First-principles data

compound & space group & method & result \\
\hline
SnNb3C2Ge2 & Pmm2 & hybrid DFT (HSE06) & E_f 0.42 eV/atom \\
monoclinic PbCaSr2Te4 & P2/m & HISS+SOC & theoretical smallest direct gap 2.378 eV \\